DFT results

NaSn3As3 (Pmc21), (010) surface by r²SCAN → adsorption energy of intact H2 (r²SCAN) -0.07 eV